First-principles data

1. rhombohedral Ca1 Hf1 O3 (R3c, no. 161): DFT (LDA) V/N 13 Å³ per atom
2. Ti3In (Fmmm): WC V/N 17 Å³ per atom
3. V2Ni (Fmmm), -1% biaxial strain in the (010) plane: r2SCAN-L V/N 12 Å³ per atom
4. Ga6N2PAs3 (P3m1): DFT-PBEsol V/N 18 Å³ per atom
5. monoclinic Bi1 In6 Sb1 Te4 (C2/m, no. 12): DFT (r2SCAN) V/N 30 Å³ per atom
6. cubic Al1 Cu1 Ru2 (Fm-3m, no. 225): hybrid DFT (HSE06) V/N 13 Å³ per atom
7. hexagonal Al3 Y2 Zn1 (P63/mmc, no. 194): DFT-PBEsol V/N 19 Å³ per atom
8. orthorhombic Cd1 O6 Pt1 Sn2 (Cmmm, no. 65): hybrid DFT (HSE06) V/N 12 Å³ per atom